When aqueous [Ni(C6H4O2)2(H2O)2]²⁻ (octahedral, triplet, ligand bound by 4 phenolic O; ligand, in any protonation state: catecholate) is calculated with ωB97M-V/SMD//B3LYP-D4 with no outer waters, the E_HOMO is -6.760 eV, the LUMO energy (may be a diffuse state) is 0.888 eV, the gas-to-solution transfer energy (continuum solvent model) is -770.4 kJ/mol and the electric dipole moment μ (centre-of-mass origin) is 4.89 D.
We ran ωB97M-V/SMD//B3LYP-D4 with no outer waters on [Au(S2O3)2]³⁻(aq) (linear, singlet, ligand bound by 2 S; ligand, in any protonation state: thiosulfate) and found that its E_HOMO is -8.247 eV, its LUMO energy (may be a diffuse state) is 0.729 eV, its gas-to-solution transfer energy (continuum solvent model) is -1483.6 kJ/mol and its electric dipole moment μ (centre-of-mass origin) is 9.98 D.
When [Cu(H3SiO4)(OH)(H2O)3]⁰(aq) (square pyramidal, doublet, ligand bound by 1 O, protonated at O ×3; ligand, in any protonation state: silicate) is calculated with ωB97M-V/SMD//B3LYP-D4 with no outer waters, the E_HOMO is -9.902 eV, the LUMO energy (may be a diffuse state) is -0.126 eV, the gas-to-solution transfer energy (continuum solvent model) is -208.7 kJ/mol and the total dipole moment is 15.62 D.
When the aqueous species C2H3N3 (singlet, protonated at ring N; ligand, in any protonation state: 1,2,3-triazole) is calculated with ωB97M-V/SMD//B3LYP-D4 with no outer waters, the E_HOMO is -9.807 eV, the LUMO energy (may be a diffuse state) is 1.393 eV, the gas-to-solution transfer energy (continuum solvent model) is -44.7 kJ/mol and the total dipole moment is 6.31 D.
We ran ωB97M-V/SMD//B3LYP-D4 with no outer waters on NbO(C6H4O2)(OH)2(H2O)⁻ (aq) (distorted octahedral, singlet, ligand bound by 2 phenolic O; ligand, in any protonation state: catecholate) and found that its E_HOMO is -7.621 eV, its LUMO energy (may be a diffuse state) is 0.775 eV, its gas-to-solution transfer energy (continuum solvent model) is -315.5 kJ/mol and its electric dipole moment μ (centre-of-mass origin) is 12.26 D.
We ran ωB97M-V/SMD//B3LYP-D4 with no outer waters on the aqueous [Al(C6H13NO4)(OH)(H2O)4]²⁺ ion (octahedral, singlet, ligand bound by 1 carboxyl O, protonated at alcohol O ×2 and amine N; ligand, in any protonation state: bicinate) and found that its E_HOMO is -10.724 eV, its LUMO energy (may be a diffuse state) is 0.454 eV, its gas-to-solution transfer energy (continuum solvent model) is -821.8 kJ/mol and its electric dipole moment μ (centre-of-mass origin) is 2.82 D.
We ran ωB97M-V/SMD//B3LYP-D4 with no outer waters on Au(C3H3O4)(OH)⁻ (aq) (linear, singlet, ligand bound by 1 carboxyl O, protonated at carboxyl O; ligand, in any protonation state: malonate) and found that its E_HOMO is -9.266 eV, its LUMO energy (may be a diffuse state) is 0.958 eV, its gas-to-solution transfer energy (continuum solvent model) is -226.7 kJ/mol and its electric dipole moment μ (centre-of-mass origin) is 5.68 D.
When [MoO3(C2H3O2)(OH)]²⁻(aq) (distorted trigonal bipyramidal, singlet, ligand bound by 1 carboxyl O; ligand, in any protonation state: acetate) is calculated with ωB97M-V/SMD//B3LYP-D4 with no outer waters, the E_HOMO is -9.568 eV, the LUMO energy (may be a diffuse state) is 0.992 eV, the gas-to-solution transfer energy (continuum solvent model) is -814.2 kJ/mol and the electric dipole moment μ (centre-of-mass origin) is 2.26 D.
When [SiF5(OH)]²⁻(aq) (octahedral, singlet) is calculated with ωB97M-V/SMD//B3LYP-D4 with no outer waters, the E_HOMO is -10.024 eV, the LUMO energy (may be a diffuse state) is 1.037 eV, the gas-to-solution transfer energy (continuum solvent model) is -900.7 kJ/mol and the electric dipole moment μ (centre-of-mass origin) is 1.94 D.
We ran ωB97M-V/SMD//B3LYP-D4 with no outer waters on the aqueous [Cu(C2H3N3)2(H2O)3]²⁺ ion (square pyramidal, doublet, ligand bound by 2 ring N, protonated at ring N ×2; ligand, in any protonation state: 1,2,4-triazole) and found that its E_HOMO is -10.748 eV, its LUMO energy (may be a diffuse state) is -1.033 eV, its gas-to-solution transfer energy (continuum solvent model) is -784.7 kJ/mol and its electric dipole moment μ (centre-of-mass origin) is 9.32 D.
When aqueous [Ru(C3H3O4)(H2O)4]²⁺ (octahedral, doublet, ligand bound by 2 carboxyl O, protonated at carboxyl O; ligand, in any protonation state: malonate) is calculated with ωB97M-V/SMD//B3LYP-D4 with no outer waters, the E_HOMO is -10.185 eV, the LUMO energy (may be a diffuse state) is -1.526 eV, the gas-to-solution transfer energy (continuum solvent model) is -1004.8 kJ/mol and the electric dipole moment μ (centre-of-mass origin) is 20.53 D.
When the hydrated C3H2O4²⁻ ion in solution (singlet; ligand, in any protonation state: malonate) is calculated with ωB97M-V/SMD//B3LYP-D4 with no outer waters, the E_HOMO is -9.178 eV, the LUMO energy (may be a diffuse state) is 1.145 eV, the gas-to-solution transfer energy (continuum solvent model) is -908.0 kJ/mol and the electric dipole moment μ (centre-of-mass origin) is 4.65 D.
When [Cu(C10H12N2O8)(H2O)]³⁻(aq) (distorted trigonal bipyramidal, singlet, ligand bound by 2 amine N and 2 carboxyl O; ligand, in any protonation state: ethylenediaminetetraacetate) is calculated with ωB97M-V/SMD//B3LYP-D4 with no outer waters, the E_HOMO is -6.985 eV, the LUMO energy (may be a diffuse state) is 0.997 eV, the gas-to-solution transfer energy (continuum solvent model) is -1439.0 kJ/mol and the electric dipole moment μ (centre-of-mass origin) is 13.63 D.
When [MoOF5(OH)]³⁻(aq) (pentagonal bipyramidal, doublet) is calculated with ωB97M-V/SMD//B3LYP-D4 with no outer waters, the E_HOMO is -6.736 eV, the LUMO energy (may be a diffuse state) is 0.987 eV, the gas-to-solution transfer energy (continuum solvent model) is -1888.8 kJ/mol and the electric dipole moment μ (centre-of-mass origin) is 1.89 D.
When aqueous [Si(C6H5O2)2(OH)2] (tetrahedral, singlet, ligand bound by 2 phenolic O, protonated at phenolic O ×2; ligand, in any protonation state: catecholate) is calculated with ωB97M-V/SMD//B3LYP-D4 with no outer waters, the E_HOMO is -8.344 eV, the LUMO energy (may be a diffuse state) is 0.720 eV, the gas-to-solution transfer energy (continuum solvent model) is -73.9 kJ/mol and the total dipole moment is 3.18 D.
We ran ωB97M-V/SMD//B3LYP-D4 with no outer waters on RuO4(OH)⁻ (aq) (distorted trigonal bipyramidal, singlet) and found that its E_HOMO is -9.686 eV, its LUMO energy (may be a diffuse state) is -2.349 eV, its gas-to-solution transfer energy (continuum solvent model) is -262.2 kJ/mol and its electric dipole moment μ (centre-of-mass origin) is 4.80 D.
We ran ωB97M-V/SMD//B3LYP-D4 with no outer waters on [CoCl2(H2O)4]⁰(aq) (octahedral, quartet) and found that its E_HOMO is -9.307 eV, its LUMO energy (may be a diffuse state) is 0.520 eV, its gas-to-solution transfer energy (continuum solvent model) is -133.1 kJ/mol and its total dipole moment is 5.73 D.
When TaO(H3SiO4)(OH)3(H2O)⁻ (aq) (distorted octahedral, singlet, ligand bound by 1 O, protonated at O ×3; ligand, in any protonation state: silicate) is calculated with ωB97M-V/SMD//B3LYP-D4 with no outer waters, the E_HOMO is -10.283 eV, the LUMO energy (may be a diffuse state) is 0.646 eV, the gas-to-solution transfer energy (continuum solvent model) is -362.3 kJ/mol and the electric dipole moment μ (centre-of-mass origin) is 14.24 D.
We ran ωB97M-V/SMD//B3LYP-D4 with no outer waters on MoF2(OH)3(H2O)⁻ (aq) (distorted octahedral, triplet) and found that its E_HOMO is -7.825 eV, its LUMO energy (may be a diffuse state) is 0.728 eV, its gas-to-solution transfer energy (continuum solvent model) is -318.3 kJ/mol and its electric dipole moment μ (centre-of-mass origin) is 6.40 D.
When [CrCl2(OH)3(H2O)]²⁻(aq) (octahedral, quartet) is calculated with ωB97M-V/SMD//B3LYP-D4 with no outer waters, the E_HOMO is -8.784 eV, the LUMO energy (may be a diffuse state) is 0.749 eV, the gas-to-solution transfer energy (continuum solvent model) is -857.7 kJ/mol and the electric dipole moment μ (centre-of-mass origin) is 6.93 D.
We ran ωB97M-V/SMD//B3LYP-D4 with no outer waters on [Zn(C2H4NO2)(H2O)4]⁺ dissolved in water (octahedral, singlet, ligand bound by 1 O on N and 1 carbonyl O, protonated at amide N; ligand, in any protonation state: acetohydroxamate) and found that its E_HOMO is -8.614 eV, its LUMO energy (may be a diffuse state) is 0.472 eV, its gas-to-solution transfer energy (continuum solvent model) is -299.8 kJ/mol and its electric dipole moment μ (centre-of-mass origin) is 3.21 D.
When [Zr(CO3)(OH)2(H2O)3]⁰(aq) (pentagonal bipyramidal, singlet, ligand bound by 2 O; ligand, in any protonation state: carbonate) is calculated with ωB97M-V/SMD//B3LYP-D4 with no outer waters, the E_HOMO is -10.212 eV, the LUMO energy (may be a diffuse state) is 0.548 eV, the gas-to-solution transfer energy (continuum solvent model) is -276.6 kJ/mol and the total dipole moment is 21.64 D.
When aqueous [Zn(C6H4N3)(H2O)5]⁺ (octahedral, singlet, ligand bound by 1 ring N; ligand, in any protonation state: benzotriazole) is calculated with ωB97M-V/SMD//B3LYP-D4 with no outer waters, the E_HOMO is -8.567 eV, the LUMO energy (may be a diffuse state) is 0.451 eV, the gas-to-solution transfer energy (continuum solvent model) is -316.9 kJ/mol and the electric dipole moment μ (centre-of-mass origin) is 13.32 D.
When aqueous [Ru(NH3)(H2O)5]³⁺ (octahedral, doublet) is calculated with ωB97M-V/SMD//B3LYP-D4 with no outer waters, the E_HOMO is -10.648 eV, the LUMO energy (may be a diffuse state) is -1.697 eV, the gas-to-solution transfer energy (continuum solvent model) is -1954.7 kJ/mol and the electric dipole moment μ (centre-of-mass origin) is 3.99 D.